Calculations on an In atom (bonded to 6 O; 2.81 Å from the defect) at interstitial H (charge +1; as a hydroxyl; nearest metals Zn at 2.5 Å, Zn at 2.5 Å, In at 2.8 Å, Zn at 3.4 Å and In at 3.5 Å) in amorphous InGaZnO4 of low density (5.53 g/cm³) with r²SCAN (remark: not checked against measurements; a learned potential made the glass; without the cell's charged background, about 0.2 eV higher per unit of positive charge; with the core hole its sign may differ) yield an initial-state In 1s binding-energy shift (relative to its element's mean in the defect-free film) of -0.34 eV and an initial-state In 1s binding-energy shift (relative to the same atom without the defect) of 0.35 eV.